α-cristobalite SiO2(101) with 4.9 single silanols per nm², band of the bend of OH bonded to Si (mixed with the Si-O stretch of OH bonded to Si; motion of the slab's own bonds; the 3rd highest in wavenumber of 3 such; 2 modes per cell) at the reacting site before the step Zr-O-H* + HfCl4 → Zr-O-HfCl3* + HCl (earlier: ZrCl4 binds at O-H and loses Cl as HCl, then H2O replaces the grafted group's Cl with OH, releasing HCl (three times)), 1.6 nm² cell by r2SCAN+rVV10 (remark: such values missed their lab check in r2SCAN+rVV10) -> intensity-weighted average harmonic wavenumber 885 cm-1